Calculated properties

GaVCGe, sheet | r2SCAN | lattice constant a: 2.884 Å | mean distance to the nearest neighbour: 2.238 Å | height between the outermost atoms: 4.710 Å | mean distance from Ga to its 9 nearest neighbours: 2.830 Å
As1 Fe1 Ni1 in P31m, trigonal | r2SCAN (remark: not the ground state) | lattice constant a: 5.974 Å | lattice constant c: 3.745 Å
HgZn3Te4 in Pmm2, Br substituting for Te (next to 2 Hg and 2 Zn), 1 in 16 | r2SCAN | lattice constant a: 4.370 Å | lattice constant b: 8.808 Å | lattice constant c: 6.318 Å | mean distance from the doped site to its 4 nearest neighbours: 2.934 Å | change in volume per atom: 0.906 %
rhombohedral bismuth iron oxide, gold incorporated on the iron sublattice, site fraction 1/8 | r2SCAN | lattice constant a: 5.616 Å | lattice constant c: 13.96 Å | mean distance from the doped site to its 6 nearest neighbours: 2.174 Å | change in volume per atom: 2.048 %
clinopyroxene magnesium metagermanate in C2/c, monoclinic, platinum incorporated on the magnesium sublattice (site 1 of 2), site fraction 1/8 | HSE06 | lattice constant a: 9.648 Å | lattice constant b: 8.902 Å | lattice constant c: 5.237 Å | mean distance from the doped site to its 6 nearest neighbours: 2.236 Å | change in volume per atom: 1.595 %
Au1 Bi1 Ni1 in F-43m, cubic, zinc incorporated on the nickel sublattice, site fraction 1/8 | r2SCAN | lattice constant a: 6.226 Å | mean distance from the doped site to its 8 nearest neighbours: 2.765 Å | change in volume per atom: 1.545 %
CrO2F2 in P21/c, Se substituting for O (site 1 of 2), 1 in 16 | r2SCAN+rVV10 (remark: doubtful: a label or description may not fit the structure that was computed) | lattice constant a: 8.009 Å | lattice constant b: 4.297 Å | lattice constant c: 8.388 Å | mean distance from the doped site to its nearest neighbour: 2.110 Å | change in volume per atom: 5.092 %
Au1 Cu4 In1 in F-43m, cubic | r2SCAN | lattice constant a: 6.962 Å
Cu1 La1 N4 Zr2 in P2<sub>1</sub>/m, monoclinic, zinc incorporated on the copper sublattice, site fraction 1/4 | r2SCAN | lattice constant a: 3.331 Å | lattice constant b: 11.26 Å | lattice constant c: 5.768 Å | mean distance from the doped site to its 4 nearest neighbours: 1.979 Å | change in volume per atom: 0.243 %
Ca2Mg3Ag in P63/mmc | r2SCAN | lattice constant a: 6.099 Å | lattice constant c: 9.669 Å
Ga1 Rh1 Ru1 Ta1 in I-4m2, tetragonal | r2SCAN | lattice constant a: 4.151 Å | lattice constant c: 6.812 Å | density: 12.86 g/cm³ | mean distance to the nearest neighbour: 2.685 Å | shortest distance between two atoms: 2.685 Å
Co1 Cu1 In1 in Cmcm, orthorhombic, tin incorporated on the indium sublattice, site fraction 1/8 | PBEsol | lattice constant a: 4.032 Å | lattice constant b: 8.451 Å | lattice constant c: 5.001 Å | mean distance from the doped site to its 15 nearest neighbours: 2.907 Å | change in volume per atom: -0.141 %
K1 Na2 P1 in Pmmn, orthorhombic | HSE06 | lattice constant a: 4.923 Å | lattice constant b: 6.445 Å | lattice constant c: 7.080 Å | density: 1.716 g/cm³ | mean distance to the nearest neighbour: 3.062 Å | shortest distance between two atoms: 2.924 Å
Al3 P1 Sb2 in Pm, monoclinic | r2SCAN | lattice constant a: 7.275 Å | lattice constant b: 4.201 Å | lattice constant c: 10.26 Å
WMo5Co7 in R3m | PBEsol | lattice constant a: 4.689 Å | lattice constant c: 25.16 Å
Au2 Pt1 Zn1 in P4mm, tetragonal, copper incorporated on the zinc sublattice, site fraction 1/8 | r2SCAN | lattice constant a: 2.910 Å | lattice constant c: 7.476 Å | mean distance from the doped site to its 12 nearest neighbours: 2.733 Å | change in volume per atom: -0.446 %